| formula | space group | case | theory | outward displacement of the outermost Ba atoms relative to the slab centre [angstrom] |
|---|---|---|---|---|
| tetragonal BaMg₂P₂ (0 0 1) | I4/mmm | terminated by a half-occupied layer of Ba, with P beneath | DFT-r2SCAN | -0.62 |